## substitutional Zn on the Mo site in freestanding 2H-MoSe2 monolayer
HSE06 results
remark: such sites, shapes and spins missed their lab check
distance from the Zn atom to its nearest neighbour, Se (charge +1): 2.45 Å
Bader charge of the Zn atom (charge +1): 0.82 e
distance from the Zn atom to its nearest neighbour, Se (charge 0): 2.62 Å
Bader charge of the Zn atom (charge 0): 0.86 e
net spin moment (charge -1): 3 μB
distance from the Zn atom to its nearest neighbour, Se (charge -1): 2.61 Å